crystal; space group; system; theory; result
monoclinic SiGe3N4; Pm, #6; -; DFT-PBEsol; "hole mass (harmonic mean over directions) 0.332 m_e; shear modulus (Hill average) 63.90 GPa; Young's modulus (Hill average) 154.4 GPa; highest zone-centre vibration of the computed cell 912.2 cm⁻¹; energy of mixing from SiN and GeN in the Pnnm structure 1.581 meV/atom; Poisson's ratio (Hill average) 0.208"
trigonal Ga2AlNP2; P3m1, #156; (0001) in-plane biaxial strain of +2%; TM; mean in-plane stress, positive in tension 4.176 GPa
orthorhombic HfRu2Ga; Immm, #71; -; DFT-PBEsol; "density of states within about 0.4 eV of the Fermi level 0.867 states/eV per atom; highest zone-centre vibration of the computed cell 213.6 cm⁻¹"
tetragonal CuAl3As2Te2; P-4m2, #115; -; BEEF-vdW; formation energy -0.39 eV per atom